When interstitial H in rock-salt TiN in Fm-3m (in the lowest form on its migration path) is calculated with RPBE (remark: a rival form or path lies close; not checked against measurements), the V_rel is 3.0 Å^3. When C in an interstitial position in cubic O3Sc2 in Ia-3 is calculated with HSE (remark: a lower state may be missing; the host's gap may be too narrow; this method missed its lab check), the charge-state transition level (4+/2+) referenced to the VBM is 2.76 eV, the charge-state transition level (4+/2+) under the CBM is 2.95 eV, the charge-state transition level (2+/+) referenced to the VBM is 3.35 eV, the charge-state transition level (2+/+) under the CBM is 2.36 eV, the charge-state transition level (+/0) referenced to the VBM is 3.82 eV and the charge-state transition level (+/0) under the CBM is 1.90 eV. When an unsupported (011) nanosheet comprising 8 cationic layers of m-ZrO2 (P21/c) (bare surfaces) is calculated with r²SCAN+rVV10 (remark: not checked against measurements; the k-mesh can miss a band edge), the ionisation energy (mean of both faces) is 6.30 eV, the average electron affinity (EA) of the top and bottom surfaces is 2.11 eV and the calculated electronic band gap (counting any surface states) is 4.19 eV. We ran rev-vdW-DF2 on the elementary step cyclo[C(CC)CHCHCCHCH]* + O* -> cyclo[C(CC)CCHCCHCH]* + OH* on the Ru(10-11) surface (remark: not checked against measurements) and found that its reaction energy with each species adsorbed separately is 0.70 eV. When an O atom (bonded to 3 In, 1 Ga and 1 Zn; to 3 In and 1 Ga without the defect; 2.79 Å from the defect) at an O vacancy (charge 0; the missing O was bonded to 1 In and 3 Zn; nearest metals Zn at 1.6 Å, In at 1.7 Å, Zn at 1.8 Å, Zn at 2.8 Å and Zn at 3.3 Å) in glassy InGaZnO4 is calculated with r²SCAN (remark: not checked against measurements; a learned potential made the glass; includes a lasting rearrangement of the glass; with the core hole its sign may differ), the O 1s binding energy shift without final-state effects, relative to the O average in the defect-free film is -0.34 eV and the ΔE_B(O 1s, initial state) with respect to the same site in the defect-free cell is -0.13 eV. When the H3PO4-aided aqueous reaction of water with the SiO2 model cluster Si(OSiH3)(OH)F-OSiH3 that breaks the Si–O bond (3 extra explicit H2O, [etchant] = 1 M, associative pathway) is calculated with ωB97M-V/C-PCM//B3LYP-D4 (remark: this method missed its lab check), the G_rel of the product complex (25 °C, reference: infinitely separated reactants) is 30.6 kJ mol⁻¹. When H2O adsorbed on a full inhibitor layer of acetic acid (bound by AcOH + OH* → C2H3O2* + H2O; 0.7 per nm²) on methylated amorphous SiO2 (a model of SiOCH), with 2.8 Si-CH3 and 1.4 OH per nm² (1.45 nm² cell, gas at 10 Pa) is calculated with transition-state theory on rev-vdW-DF2//r²SCAN+rVV10 (remark: r2SCAN+rVV10 missed its lab check on layers' densities and losses; one patch of a glass that a learned potential made; the slab may have a lower form), the lg θ_eq for molecular adsorption at 250 °C, with no reactions considered is -6.9. We ran HISS on fluorine substituting for oxygen in amorphous indium gallium oxide with In:Ga = 1:1 (per-site values, averaged) (remark: a learned potential made the glass; not checked against measurements; some sites trap no further electrons; some of its traps are shallow in r2SCAN, and may ionise in a larger cell) and found that its charge-state transition level (+/−) under the CBM is -0.48 eV. We ran transition-state theory on RPBE//r²SCAN+rVV10 on the etch step *AlF3 + HCl(g) → *AlF3-Cl + H (on 1 O) (HCl splitting its H-Cl bond) on fluorinated α-Al2O3(0001), with 15.3 bridging F per nm² (A = 1.37 nm² per surface cell) (remark: not checked against measurements; a lower path may exist; a surface atom is also pulled from its site) and found that its log10(rate/s⁻¹) per free site, from the gas at 1 Torr and 25 °C is -83.0, its log10(rate/s⁻¹) per free site, from the gas at 1 Torr and 250 °C is -46.1 and its log10(rate/s⁻¹) per free site, from the gas at 1 Torr and 600 °C is -26.5. We ran r²SCAN+rVV10 on Ta(NMe2)5 adsorbed on Si(100)-(2×1), with one F on each dimer atom (coverage 0.85 per nm², intact) (remark: not checked against measurements; at best metastable, as a reacted form is lower in r2SCAN+rVV10) and found that its adsorption energy (negative if bound) is -0.99 eV. We ran LDA on r²SCAN+rVV10 geometries on an unsupported (010) nanosheet comprising 6 cationic layers of m-HfO2 (P21/c) (each surface carrying 1 added H2O per 26 Å²) (remark: the same calculation in r2SCAN+rVV10 missed its lab check) and found that its surface energy σ (mean of both faces, relative to the crystal and free H2O at 0 K) is 0.60 J m⁻² and its mean H2O uptake energy per molecule, relative to the adsorbate-free film (negative if downhill) is -1.867 eV. We ran a collision-limit estimate on ωB97M(2)//PBE0-D3(BJ) on the gas-phase reaction Mo(O)Me4 → Mo(O)Me3 + Me (remark: not checked against measurements) and found that its common logarithm of an upper bound on the high-pressure-limit rate constant in s⁻¹ at 200 °C is 3.0, its common logarithm of an upper bound on the high-pressure-limit rate constant in s⁻¹ at 300 °C is 5.8 and its common logarithm of an upper bound on the high-pressure-limit rate constant in s⁻¹ at 400 °C is 7.8.